Computed values

* SrMgNiH4 (space group P213), Sr vacancy: r2SCAN with HSE06 band edges no. of unpaired e⁻ (charge 0) 2, no. of unpaired e⁻ (charge -1) 1, no. of unpaired e⁻ (charge -2) 0.00